{"compound": "parallel bilayer of CdI2-type ZnBr2 on GaSe with its upper layer shifted 5/12 of the cell's long diagonal from AbbA AbC stacking", "system": "letters read from the bottom, capitals for anions, all layers strained to one lattice, AbbA BcA stacking at 1/3", "method": "r2SCAN+rVV10", "remark": "not checked against measurements", "energy relative to AbbA BcA stacking [meV per unit cell]": 6.73, "interlayer spacing between the facing atomic planes [Å]": 3.375, "electrostatic potential step (vacuum above minus below) [mV]": 66.7}
{"compound": "parallel bilayer of CdCl2 on GaSe midway between AbbA BcA and AbbA CaB stacking", "system": "bottom-up stacking notation, uppercase anions, strained into a commensurate 1×1 cell", "method": "optB86b-vdW", "remark": "not checked against measurements; sensitive to the choice of valence shells", "energy relative to AbbA BcA stacking [meV per unit cell]": 12.79, "interlayer spacing between the facing atomic planes [Å]": 3.228}